Crystal	Symmetry	Functional	θ_D from the mean sound velocity [K]
orthorhombic Ti3Rh	Cmcm, #63	DFT-r2SCAN	419.2